Computed values

[rev-vdW-DF2] α-cristobalite SiO2(101) with 4.9 single silanols per nm², band of the O-H stretch of OH bonded to Si (one mode per cell) at the reacting site before the step Y-O-H* + HfCl4 → Y-O-HfCl3* + HCl (earlier: YCp3 binds at O-H and loses Cp as CpH, then H2O replaces the grafted group's Cp with OH, releasing CpH (twice)), 1.6 nm² cell (remark: such values missed their lab check in r2SCAN+rVV10; one OH had gained or lost an atom beforehand, which the equation doesn't show): harmonic frequency ω = 3649 cm⁻¹
[one-shot HSE06 on r2SCAN+rVV10 orbitals and geometries] t-Hf0.5Zr0.5O2 (112) slab in vacuum (P42/nmc, 8 cation layers), indexed on a 3.6 × 3.6 × 5.2 Å cell, Hf and Zr in alternate planes, with 1 NH3 taken up on each face per 37 Å² cell (remark: this method missed its lab check; it may have no barrier to the lower form; sensitive to the arrangement of H; only metastable; the k-mesh can miss a band edge): ionization energy from the bulk VBM at the surface with the higher vacuum level = 8.09 eV, ionisation energy from the bulk band edge (face with the lower vacuum level) = 7.96 eV
[rev-vdW-DF2] surface step CH3C(CH)O* + O* → CH3C(C)O* + OH* on the (111) face of platinum (remark: a lower path, on which other bonds change too, may exist): C–H distance in the transition state, breaking bond = 1.38 Å, hydrogen-oxygen distance in the activated complex (bond being formed) = 1.24 Å, abs(ν_imag) at the TS, rigid slab = 1469 cm⁻¹, net adsorbate charge at the transition state from Bader analysis = -0.74 e, zero-point energy contribution to the forward activation barrier = -0.16 eV
[r2SCAN meta-GGA] amorphous 1:4:1 indium-gallium-zinc oxide, Ga atom (bonded to 5 O; 3.41 Å from the defect) at an O vacancy (charge 0; the missing O was bonded to 1 In and 2 Ga; nearest metals Ga at 1.8 Å, In at 1.8 Å, Ga at 2.6 Å, Ga at 3.3 Å and Ga at 3.3 Å) (remark: not checked against measurements; a learned potential made the glass; with the core hole its sign may differ): Ga 1s binding energy shift in the initial-state approximation, relative to the Ga mean in the pristine film = -0.22 eV, initial-state Ga 1s core-level shift (CLS) from the same atom's binding energy in the pristine structure = 0.14 eV